Computed values

aluminum nitride AlN, Tc atom occupying an Al lattice site, charge -1, spin 5/2, about C3v symmetry, nucleus: N with 4 Al at 1.89 to 1.90 Å, 3.16 Å from the atom with the most spin by DD-PBE0 on HSE06 geometries → a_iso(¹⁴N) 2.32 MHz, ¹⁴N anisotropic hyperfine constant b (A∥ = a + 2b) 0.36 MHz, ¹⁴N quadrupole coupling constant e²qQ/h -0.05 MHz, integrated spin magnetization in the atom's Voronoi volume 0.033 electrons